Calculated properties

Within PBE+D3(BJ)-ATM, ordered Na₀.₅Li₀.₅O [P3m1, No. 156] is found to have a volume of 10 Å³/atom.
Within GGA-PBEsol, MnCoB4 [Pmm2] (-1.2% biaxial strain in the (001) plane) is found to have a volume of 7 Å³/atom.
Within PET-OMat-S (machine-learned potential), HgCr₂S₄ (mercury chromium sulfide) [Fd3̄m, No. 227] (uniaxial strain ε = -3% along [001]) is found to have a volume of 20 Å³/atom.
Within PET-MAD-S 1.6 (machine-learned potential), Sn₂GePb [P3m1, No. 156] (uniaxial strain ε = -1% along [0001]) is found to have a volume of 34 Å³/atom.